Simulation summary

Ti4Nb3Al (space group P4/mmm) by r2SCAN -> log moment slope with log volume 4.26, hydrostatic bulk modulus 120 GPa
TiTa3Se6 (space group P6322) by r2SCAN -> log moment slope with log volume 1.65, hydrostatic bulk modulus 83.7 GPa